DFT results

r2SCAN+rVV10 predicts that the reaction N2H4 → NHNH2* + H* (dissociative adsorption) on clean (10-10) surface of AlN (A = 0.93 nm² per surface cell) has a R(H-N) in the transition-state geometry, new bond of 1.43 Å, a R(N-Al) in the transition-state geometry, new bond of 2.01 Å, a transition-state interatomic distance of the H–N bond broken in the reaction of 1.24 Å and a lower bound on the imaginary vibrational wavenumber of the transition state of 966 cm^-1.
r2SCAN+rVV10 gives the reaction NH2* + N2H4 → NHNH2* + NH3 (surface group's replacement) on amorphous Si2N2O with 1.7 NH2, 3.4 OH and 3.4 NH per nm² (in-plane supercell area of 1.18 nm²) (remark: one patch of a glass that a learned potential made) a saddle-point distance R(H···N) of the bond formed in the reaction of 1.23 Å, a saddle-point distance R(Si···N) of the bond formed in the reaction of 1.99 Å, a saddle-point distance R(N···H) of the bond broken in the reaction of 1.36 Å, a saddle-point distance R(Si···N) of the bond broken in the reaction of 1.91 Å and a lower bound for the imaginary frequency ν‡ at the saddle point of 1166 cm^-1.
r2SCAN+rVV10 gives the reaction N2H4 → NHNH2* + H* (dissociative adsorption) on clean Cu(111) (A = 0.88 nm² per surface cell) a transition-state interatomic distance of the H–N bond broken in the reaction of 1.64 Å and a lower bound on the imaginary vibrational wavenumber of the transition state of 951 cm^-1.
r2SCAN+rVV10 predicts that the reaction O-H* + Sn(NMe2)4 → O-Sn(NMe2)3* + HNMe2 (first ligand exchange) on hydroxylated wurtzite ZnO(10-10) with 3.0 terminal OH, 3.0 bridging OH and 3.0 H₂O per nm² (A = 1.34 nm² per surface cell) has a R(H-N) in the transition-state geometry, new bond of 1.40 Å, a R(Sn-O) in the transition-state geometry, new bond of 2.18 Å, a transition-state interatomic distance of the O–H bond broken in the reaction of 1.13 Å, a transition-state interatomic distance of the Sn–N bond broken in the reaction of 2.12 Å and a lower bound on the imaginary vibrational wavenumber of the transition state of 99 cm^-1.
r2SCAN+rVV10 predicts that the reaction O-P(NMe2)2* + H2O → O-P(NMe2)(OH)* + HNMe2 (co-reactant's ligand exchange; following O-H* + P(NMe2)3 → O-P(NMe2)2* + HNMe2; the grafted P is bonded to one O of the surface) on low-cristobalite SiO₂(101) carrying 4.9 single (Q³) SiOH groups per 100 Å² (in-plane supercell area of 1.63 nm²) has a saddle-point distance R(H···N) of the bond formed in the reaction of 1.01 Å, a saddle-point distance R(P···O) of the bond formed in the reaction of 2.02 Å, a saddle-point distance R(O···H) of the bond broken in the reaction of 2.19 Å and a saddle-point distance R(P···N) of the bond broken in the reaction of 2.67 Å.
r2SCAN+rVV10 gives the reaction N-H* + Sn(iPr)(NMe2)3 → N-Sn(iPr)(NMe2)2* + HNMe2 (first ligand exchange) on β-Si₃N₄(0001) surface with 6.0 NH₂/nm² and 6.0 NH/nm² (in-plane supercell area of 1.50 nm²) a saddle-point distance R(H···N) of the bond formed in the reaction of 1.24 Å, a saddle-point distance R(Sn···N) of the bond formed in the reaction of 2.44 Å, a saddle-point distance R(N···H) of the bond broken in the reaction of 1.38 Å, a saddle-point distance R(Sn···N) of the bond broken in the reaction of 2.19 Å and a lower bound for the imaginary frequency ν‡ at the saddle point of 1073 cm^-1.